Computed values

According to r2SCAN meta-GGA, Sn2Mg2CaBa (P-3m1, No. 164) has an elastic constant (C11) of 87.9 GPa, an elastic constant (C12) of 22.8 GPa, an elastic constant (C13) of 18.4 GPa, an elastic constant (C33) of 52.2 GPa, an elastic constant (C44) of 28.8 GPa and an elastic constant (C14) of 6.5 GPa.

At the r2SCAN meta-GGA level, Ga3Ni4Ge (R3, No. 146) shows an elastic constant (C15) of -3.9 GPa.